First-principles data

r2SCAN+rVV10 predicts that PtIr3La8Te4 (R-3m, #166) has a Fermi-level DOS projected onto La 5d orbitals (per eV per La atom) of 0.99, a Fermi-level DOS projected onto La 4f orbitals (per eV per La atom) of 0.097, a Fermi-level DOS projected onto Ir 5d orbitals (per eV per Ir atom) of 0.11, a Fermi-level DOS projected onto Pt 5d orbitals (per eV per Pt atom) of 0.058, a Fermi-level DOS projected onto Te 5s orbitals (per eV per Te atom) of 0.016 and a Fermi-level DOS projected onto Te 5p orbitals (per eV per Te atom) of 0.23. r²SCAN gives AuPd3Mg (C2/c, #15) a Fermi-level DOS projected onto Pd 4d orbitals (per eV per Pd atom) of 0.33 and a Fermi-level DOS projected onto Au 5d orbitals (per eV per Au atom) of 0.12.